PdPt3Ge2Si2 (Pm); DFT (PBE) (remark: doubtful: it includes the strain energy of another functional's geometry); mixing enthalpy with respect to Pmn21 Pt2GeSi and Pmn21 Pd2GeSi: -12.49 meV atom⁻¹